Calculated properties

With r²SCAN ΔSCF on r²SCAN+rVV10 geometries, we obtain for an O atom (bonded to C) of intact adsorbed CO on amorphous Al2O3 with a surface fluorine density of 7.2 nm⁻² (surface coverage 0.90 nm⁻²) (remark: not checked against measurements; one small patch, and a learned potential made the glass; the surface is metastable, as it has a lower form) an O 1s CLS in the initial-state approximation, relative to O bonded to C in isolated CO molecules of 2.29 eV.